DFT results

| compound | symmetry | system | method | remark | substitution energy [eV] |
|---|---|---|---|---|---|
| Al7 Cu1 Ru8 | I4/mmm, no. 139 | In(Al) (site 2 of 3), sublattice concentration 1/14 | PBEsol | - | 1.93 |
| As1 B2 Sb1 | R3m, no. 160 | Ge(Sb), sublattice concentration 1/7 | PBE | - | -0.22 |
| 1T-TiSe2 | P-3m1, no. 164 | In(Ti), sublattice concentration 1/9 | PET-OMat-S (machine-learned potential) | doubtful: it includes the strain energy of another functional's geometry | 2.88 |
| C2 Ti1 Zr1 | R-3m, no. 166 | Sc(Ti), sublattice concentration 1/7 | PET-OMAD-S (machine-learned potential) | - | 1.12 |